Computed values

formula; space group; method; remark; result
Ba₃SrTaNbO₉; P3m1, trigonal; WC; -; calculated band gap 3.15 eV
TaNbVN₃; Amm2, orthorhombic; HSEsol; -; calculated band gap 0.00 eV
BaZn2SnGe; Imm2; DFT-r2SCAN; -; heat of formation -0.36 eV/atom
Au2MgSiO4; C2/m; DFT-r2SCAN; doubtful; "mean high-frequency relative permittivity 7.801; n_avg (long-wavelength limit, mean over directions) 2.793"
BaPtAs2; Cmcm; MVS; -; calculated band gap 0.00 eV
NaZnBi; P6₃mc, hexagonal; DFT-PBEsol; -; heat of formation -0.19 eV/atom
TaWMo2As4; Amm2; PET-OMat-S (machine-learned potential); -; average volume per atom 16.7 Å³/atom
Cs₂SrMnI₂Br₄; I4/mmm, tetragonal; DFT-r2SCAN; without LO-TO splitting; highest-frequency Γ mode without LO–TO splitting 163 cm-1